First-principles data

- h-BN, C-N pair (C_B–N_B), at the measured lattice, charge 0, spin 1/2, about C1 symmetry, nucleus: B with 3 N at 1.45 to 1.47 Å, 2.49 Å from the atom with the most spin: r2SCAN on HSE06 geometries ¹¹B quadrupolar coupling constant CQ 3.46 MHz, spin density integrated over the atom's Voronoi cell 0.033 electrons
- zinc-blende GaAs, B-vacancy pair (B_Ga–V_Ga), charge 0, spin 3/2, about Cs symmetry, nucleus: B with 4 As at 2.13 to 2.16 Å, part of the defect, 2.13 Å from the atom with the most spin: HSE (remark: the ground state is unsure) ¹¹B quadrupolar coupling constant CQ -0.15 MHz, spin density integrated over the atom's Voronoi cell 0.015 electrons, integrated s spin density inside the atomic PAW sphere -0.001 electrons, p-orbital spin population in the atom's PAW sphere -0.001 electrons
- alpha-quartz SiO2 (P3221), B on Si's site next to S on O's site, charge +2, spin 1/2, about C1 symmetry, nucleus: B with 3 O at 1.32 to 1.52 Å, part of the defect, 3.53 Å from the atom with the most spin: HSE ¹¹B quadrupolar coupling constant CQ 3.08 MHz, EFG asymmetry (Vxx − Vyy)/Vzz 0.87, spin density integrated over the atom's Voronoi cell 0.000 electrons
- w-AlN, B-Ga pair (B_Al–Ga_Al), charge +1, spin 1/2, about C1 symmetry, nucleus: B with 3 N at 1.52 to 1.53 Å, part of the defect, 2.7 Å from the atom with the most spin: r2SCAN on HSE06 geometries ¹¹B quadrupolar coupling constant CQ 3.69 MHz, spin density integrated over the atom's Voronoi cell -0.001 electrons